First-principles data

tetragonal AlInAs2 (001) [zincblende (100)]/tetragonal SnO (001) junction | r2SCAN+rVV10 with HSE06 band edges | valence band offset E_v(AlInAs2) − E_v(SnO): -0.20 eV | conduction band offset E_c(AlInAs2) − E_c(SnO): 0.95 eV
Nb6C5 on a 6H-SiC (000-1) substrate | r²SCAN | interfacial energy: 1.51 J m-2
film of largely disordered MgRu on HfO2, with 7 interfacial O atoms per nm² | r²SCAN (remark: a learned potential made the glass; this method failed its lab check) | effective work function of the metal on the dielectric: 3.887 eV
SiO2(amorphous)/HfO2(largely crystalline) with a layer of 75% Zr–25% Ti mixed oxide | r2SCAN with HSE06's opening (remark: a learned potential made the glass) | calculated E_g(slab): 4.672 eV